crystal	space group	case	functional	ΔE_ads(COOH) at the HSE06-D4 level [eV]	ΔE_ads(HCOO) at the HSE06-D4 level [eV]	adsorption energy of COOH relative to that of HCOO at the HSE06-D4 level [eV]
Cu2LaGe2	I4/mmm	(103) slab	the study of adsorption in HSE06+D4 (starting from r²SCAN's structures)	-1.52	-2.67	1.146